Computed values

amorphous In-Ga-Zn-O (In:Ga:Zn = 3:2:1), O atom (neighbours In at 2.02 Å (which has 4 O), In at 2.09 Å (5 O), In at 2.16 Å (5 O); 2.61 Å from the defect) at an O vacancy (charge 0; the missing O was bonded to 1 In, 1 Ga and 1 Zn; nearest metals Zn at 1.6 Å, Ga at 1.6 Å, In at 2.2 Å, Ga at 3.2 Å and Ga at 3.7 Å), spectral broadening 1 eV, measured ZnO peak used as the energy calibration standard
functional: r2SCAN with a full core hole
remark: not checked against measurements; a learned potential made the glass
σ_peak (O K-edge absorption, 1st of 2 peaks): 0.78 Mb
O K-edge XAS peak cross-section (peak 2 of 2): 0.70 Mb

amorphous phase of InGaZnO4 (270 K/ps quench), O atom (neighbours Ga at 1.83 Å (which has 4 O), Zn at 1.98 Å (4 O), In at 2.08 Å (5 O)), quenched sample #8, defects: none, rearranged to lower energy, broadening: 1 eV, energy calibration: measured ZnO peak
functional: r2SCAN with a full core hole
remark: not checked against measurements; a learned potential made the glass
σ_peak (O K-edge absorption, 1st of 3 peaks): 1.27 Mb
O K-edge XAS peak cross-section (peak 2 of 3): 0.65 Mb
O K-edge XAS peak height (absolute cross section, 3rd of 3 peaks): 0.56 Mb

indium gallium oxide (amorphous, 2 In per 1 Ga), O atom (of a hydroxyl; neighbours In at 2.13 Å (which has 6 O), In at 2.29 Å (6 O), In at 2.31 Å (5 O); H at 0.989 Å; 0.99 Å from the defect) at interstitial H (charge +1; as a hydroxyl; nearest metals In at 2.3 Å, In at 2.6 Å, In at 2.7 Å, In at 2.7 Å and Ga at 3.0 Å), spectral broadening 1 eV, measured ZnO peak used as the energy calibration standard
functional: r2SCAN with half a core hole
remark: not checked against measurements; a learned potential made the glass
σ_peak (O K-edge absorption, 1st of 5 peaks): 0.76 Mb
O K-edge XAS peak cross-section (peak 2 of 5): 0.85 Mb
O K-edge XAS peak height (absolute cross section, 3rd of 5 peaks): 0.99 Mb
O K-edge absorption cross section at the 4th of 5 peaks: 1.18 Mb
O K-edge absorption cross section at the 5th of 5 peaks: 0.63 Mb

amorphous In-Ga-Zn-O (In:Ga:Zn = 2:1:3), O atom (neighbours Ga at 1.88 Å (which has 4 O), Zn at 2.00 Å (4 O), In at 2.14 Å (5 O), In at 2.38 Å (6 O)), non-defective cell, melt-quench realization 7, spectrum broadened by 1 eV, photon energies calibrated using the experimental ZnO peak
functional: LAK with a full core hole on r2SCAN geometries
remark: not checked against measurements; a learned potential made the glass
peak photoabsorption cross section in the single-peaked O K-edge spectrum: 1.14 Mb

gallium zinc oxide (amorphous, 1 Ga per 1 Zn), O atom (neighbours Ga at 1.81 Å (which has 4 O), Ga at 1.85 Å (4 O), Zn at 1.98 Å (5 O)), non-defective cell, melt-quench realization 1, spectrum broadened by 1 eV, photon energies calibrated using the experimental ZnO peak
functional: r2SCAN with half a core hole
remark: not checked against measurements; a learned potential made the glass
σ_peak (O K-edge absorption, 1st of 3 peaks): 1.26 Mb
O K-edge XAS peak cross-section (peak 2 of 3): 0.92 Mb
O K-edge XAS peak height (absolute cross section, 3rd of 3 peaks): 0.43 Mb

amorphous In-Ga-Zn oxide (In:Ga:Zn = 1:2:1), O atom (neighbours Ga at 1.80 Å (which has 4 O), In at 2.09 Å (5 O), In at 2.25 Å (6 O)), defect-free, quenched sample 7, 1 eV broadening, energy scale calibrated to ZnO's measured peak
functional: r2SCAN with half a core hole
remark: not checked against measurements; a learned potential made the glass
σ_peak (O K-edge absorption, 1st of 3 peaks): 0.78 Mb
O K-edge XAS peak cross-section (peak 2 of 3): 1.27 Mb
O K-edge XAS peak height (absolute cross section, 3rd of 3 peaks): 0.40 Mb

amorphous Ga-Zn oxide (Ga:Zn = 2:1), O atom (neighbours Ga at 1.86 Å (which has 4 O), Ga at 1.86 Å (4 O), Ga at 2.04 Å (5 O)), defect-free, quenched sample 7, 1 eV broadening, energy scale calibrated to ZnO's measured peak
functional: LAK with a full core hole on r2SCAN geometries
remark: not checked against measurements; a learned potential made the glass
peak photoabsorption cross section in the single-peaked O K-edge spectrum: 1.19 Mb

indium gallium oxide (amorphous, 1 In per 5 Ga), O atom (neighbours Ga at 1.86 Å (which has 5 O), Ga at 1.89 Å (3 O), In at 2.11 Å (5 O); 2.44 Å from the defect) at an O vacancy (charge 0; the missing O was bonded to 3 Ga; nearest metals Ga at 1.4 Å, Ga at 1.6 Å, Ga at 2.8 Å, Ga at 3.2 Å and Ga at 3.4 Å), spectral broadening 1 eV, measured ZnO peak used as the energy calibration standard
functional: r2SCAN with half a core hole
remark: not checked against measurements; a learned potential made the glass
σ_peak (O K-edge absorption, 1st of 4 peaks): 1.05 Mb
O K-edge XAS peak cross-section (peak 2 of 4): 0.95 Mb
O K-edge XAS peak height (absolute cross section, 3rd of 4 peaks): 0.86 Mb
O K-edge absorption cross section at the 4th of 4 peaks: 0.50 Mb

indium zinc oxide (amorphous, 2 In per 1 Zn), O atom (neighbours In at 2.06 Å (which has 5 O), In at 2.09 Å (5 O), In at 2.13 Å (5 O)), non-defective cell, melt-quench realization 8, spectrum broadened by 1 eV, photon energies calibrated using the experimental ZnO peak
functional: r2SCAN with a full core hole
remark: not checked against measurements; a learned potential made the glass
σ_peak (O K-edge absorption, 1st of 3 peaks): 1.05 Mb
O K-edge XAS peak cross-section (peak 2 of 3): 0.80 Mb
O K-edge XAS peak height (absolute cross section, 3rd of 3 peaks): 0.74 Mb

amorphous In-Ga-Zn-O (In:Ga:Zn = 1:3:2), mean spectrum of 8 random O atoms, non-defective cell, melt-quench realization 6, spectrum broadened by 1 eV, photon energies calibrated using the experimental ZnO peak
functional: r2SCAN with half a core hole
remark: not checked against measurements; a learned potential made the glass
peak photoabsorption cross section in the single-peaked O K-edge spectrum: 1.14 Mb

indium zinc oxide (amorphous, 5 In per 1 Zn), O atom (neighbours Zn at 2.01 Å (which has 3 O), In at 2.05 Å (6 O), Zn at 2.09 Å (4 O), In at 2.18 Å (6 O); 2.76 Å from the defect) at an O vacancy (charge 0; the missing O was bonded to 1 In and 2 Zn; nearest metals Zn at 1.6 Å, Zn at 1.6 Å, In at 1.8 Å, In at 3.1 Å and In at 3.6 Å), spectral broadening 1 eV, measured ZnO peak used as the energy calibration standard
functional: LAK with a full core hole on r2SCAN geometries
remark: not checked against measurements; a learned potential made the glass
σ_peak (O K-edge absorption, 1st of 2 peaks): 1.03 Mb
O K-edge XAS peak cross-section (peak 2 of 2): 0.77 Mb

amorphous In-Ga oxide (In:Ga = 1:2), O atom (neighbours Ga at 1.83 Å (which has 5 O), Ga at 1.86 Å (5 O), In at 2.17 Å (6 O)), defect-free, quenched sample 6, 1 eV broadening, energy scale calibrated to ZnO's measured peak
functional: r2SCAN with half a core hole
remark: not checked against measurements; a learned potential made the glass
σ_peak (O K-edge absorption, 1st of 2 peaks): 0.89 Mb
O K-edge XAS peak cross-section (peak 2 of 2): 1.09 Mb

amorphous In-Ga-Zn-O (In:Ga:Zn = 2:3:1), O atom (neighbours Ga at 1.82 Å (which has 4 O), Ga at 1.83 Å (4 O), In at 2.32 Å (6 O)), non-defective cell, melt-quench realization 5, spectrum broadened by 1 eV, photon energies calibrated using the experimental ZnO peak
functional: r2SCAN with a full core hole
remark: not checked against measurements; a learned potential made the glass
σ_peak (O K-edge absorption, 1st of 3 peaks): 1.12 Mb
O K-edge XAS peak cross-section (peak 2 of 3): 1.00 Mb
O K-edge XAS peak height (absolute cross section, 3rd of 3 peaks): 0.92 Mb